| Formula | System | Functional | Remark | Initial-state In 1s binding energy relative to the average for indium in the defect-free film [eV] | Initial-state ΔBE(In 1s) vs. the same atom without the defect [eV] |
|---|---|---|---|---|---|
| non-crystalline In–Ga–Zn oxide with [In]:[Ga]:[Zn] = 3:1:2 | In atom (bonded to 5 O; 3.12 Å from the defect) at interstitial H (charge +1; as a hydroxyl; nearest metals In at 2.6 Å, In at 2.6 Å, In at 2.7 Å, In at 3.1 Å and In at 3.3 Å) | r2SCAN | not checked against measurements; a learned potential made the glass; without the cell's charged background, about 0.2 eV higher per unit of positive charge; with the core hole its sign may differ | 0.17 | -0.01 |
| amorphous InGaZnO$_4$ (a-InGaZnO$_4$) | In atom (bonded to 6 O; to 5 O without the defect; 2.73 Å from the defect) at an O vacancy holding two H (charge 0; as one H on metal and a hydroxyl; the missing O was bonded to 3 In; nearest metals In at 2.0 Å, In at 2.1 Å, In at 2.3 Å, Zn at 3.0 Å and Zn at 3.2 Å) | r2SCAN | not checked against measurements; a learned potential made the glass; it may ionize in a larger cell; includes a lasting rearrangement of the glass; with the core hole its sign may differ | 0.33 | 0.18 |
| amorphous indium zinc oxide with an atomic In:Zn ratio of 1:2 | In atom (bonded to 5 O; to 6 O without the defect; 3.66 Å from the defect) at an O vacancy holding two H (charge +2; as one H on metal and a hydroxyl; the missing O was bonded to 2 In and 2 Zn; nearest metals Zn at 1.9 Å, In at 2.0 Å, In at 2.3 Å, Zn at 3.0 Å and Zn at 3.5 Å) | r2SCAN | not checked against measurements; a learned potential made the glass; without the cell's charged background, about 0.2 eV higher per unit of positive charge; with the core hole its sign may differ | 0.38 | 0.22 |
| amorphous indium zinc oxide with an atomic In:Zn ratio of 1:5 | In atom (bonded to 6 O; 3.96 Å from the defect) at interstitial H (charge -1; as a hydroxyl; nearest metals Zn at 2.3 Å, Zn at 2.3 Å, In at 2.5 Å, Zn at 2.6 Å and Zn at 2.6 Å) | r2SCAN | not checked against measurements; a learned potential made the glass; it may ionize in a larger cell; metals trap two of the electrons, and in HSE06 such forms are almost never as stable as charge +1; includes a lasting rearrangement of the glass; without the cell's charged background, about 0.2 eV higher per unit of positive charge; with the core hole its sign may differ | 0.07 | 0.00 |
| non-crystalline In–Ga–Zn oxide with [In]:[Ga]:[Zn] = 4:2:3 | In atom (bonded to 5 O; 3.75 Å from the defect) at an O vacancy (charge +2; the missing O was bonded to 1 In, 1 Ga and 2 Zn; nearest metals Zn at 2.3 Å, Zn at 2.3 Å, Ga at 2.9 Å, Ga at 3.2 Å and In at 3.7 Å) | r2SCAN | not checked against measurements; a learned potential made the glass; includes a lasting rearrangement of the glass; without the cell's charged background, about 0.2 eV higher per unit of positive charge; with the core hole its sign may differ | 0.71 | 0.08 |
| amorphous In-Zn oxide (In:Zn = 1:3) | In atom (with a share of the trapped electrons; neighbours O at 2.09, 2.22, 2.25 and 2.47 Å; nearest metal Zn at 2.91 Å; 3.88 Å from the defect) at an O vacancy holding one H (charge -1; as H on metal; the missing O was bonded to 1 In and 3 Zn; nearest metals Zn at 2.0 Å, Zn at 2.1 Å, Zn at 2.4 Å, In at 2.5 Å and Zn at 3.1 Å) | r2SCAN | not checked against measurements; a learned potential made the glass; it may ionize in a larger cell; metals trap two of the electrons, and in HSE06 such forms are almost never as stable as charge +1; includes a lasting rearrangement of the glass; without the cell's charged background, about 0.2 eV higher per unit of positive charge; with the core hole its sign may differ | 0.31 | 0.49 |
| amorphous In-Ga oxide (In:Ga = 3:1) | In atom (bonded to 6 O; 3.47 Å from the defect) at interstitial H (charge -1; as a hydroxyl; nearest metals In at 2.6 Å, Ga at 2.6 Å, In at 2.8 Å, In at 2.8 Å and In at 3.1 Å) | r2SCAN | not checked against measurements; a learned potential made the glass; it may ionize in a larger cell; metals trap two of the electrons, and in HSE06 such forms are almost never as stable as charge +1; includes a lasting rearrangement of the glass; without the cell's charged background, about 0.2 eV higher per unit of positive charge; with the core hole its sign may differ | -0.22 | 0.19 |
| amorphous In-Ga-Zn oxide (In:Ga:Zn = 3:1:1) | In atom (bonded to 4 O; to 5 O without the defect; 2.77 Å from the defect) at interstitial H (charge -1; as H on metal; nearest metals In at 1.8 Å, In at 2.2 Å, Ga at 2.6 Å, In at 2.8 Å and In at 3.4 Å) | r2SCAN | not checked against measurements; a learned potential made the glass; usually not the lowest form at this charge; includes a lasting rearrangement of the glass; without the cell's charged background, about 0.2 eV higher per unit of positive charge; with the core hole its sign may differ | -0.05 | -0.22 |